We ran r²SCAN on orthorhombic GaY4N5 [Imm2] and found that its density is 4.918 g/cm^3, its average nearest-neighbor distance is 2.156 angstrom, its unit cell dimension a is 3.637 angstrom, its lattice constant b is 18.48 angstrom, its length of lattice vector c is 4.977 angstrom and its ⟨dNN⟩ (Y site, 4-fold coordination) is 2.263 angstrom. We ran r²SCAN on trigonal Cs2LiScCl6 [P-3m1] and found that its density is 3.077 g/cm^3, its average nearest-neighbor distance is 2.730 angstrom, its unit cell dimension a is 7.313 angstrom, its length of lattice vector c is 6.180 angstrom and its ⟨dNN⟩ (Sc site, 6-fold coordination) is 2.489 angstrom.